| crystal | symmetry | case | functional | phonon frequency below which 50% of the heat is carried for a grain size of 100 nm [cm-1] | phonon frequency below which 90% of the heat is carried for a grain size of 100 nm [cm-1] |
|---|---|---|---|---|---|
| Tl₂B₂Se₇ | C2/c | T = 600 K | r2SCAN+rVV10 | 21 | 125 |
| BaCaTi₂O₆ | Amm2 | T = 300 K | r2SCAN | 95 | 379 |
| Sr₃MnN₃ | Cmcm | T = 300 K | r2SCAN | 75 | 221 |
| Mg₃CdS₄ | P4̄3m | T = 600 K | r2SCAN | 95 | 182 |
| perovskite NaZnF₃ | - | T = 300 K | r2SCAN | 69 | 330 |
| InB₅O₈(OH)₂ | C2 | T = 300 K | r2SCAN | 129 | 380 |
| Mg₂BN₂Br | C2/c | T = 300 K | r2SCAN | 114 | 356 |
| Li2TeO3 | C2/c | at 300 K | r2SCAN+rVV10 | 70 | 290 |
| La₂Te₂S | Cmc2₁ | T = 600 K | r2SCAN+rVV10 | 44 | 99 |
| Y₄N₂Se₂S | C2/m | T = 300 K | r2SCAN | 86 | 199 |
| Ba₅V₃O₁₂Cl apatite | - | T = 300 K | r2SCAN | 41 | 130 |
| AgGaCr₄S₈ | F4̄3m | T = 300 K | r2SCAN | 67 | 191 |
| Pb₂(BO₃)F | P6₃/m | T = 300 K | r2SCAN | 27 | 196 |
| Ba₂TaAs₃ | Cmcm | T = 300 K | r2SCAN+rVV10 | 56 | 136 |
| IrSbTe | P2₁3 | T = 600 K | r2SCAN | 78 | 133 |
| ZnAl₂Te₄ | I4̄ | T = 300 K | r2SCAN+rVV10 | 45 | 85 |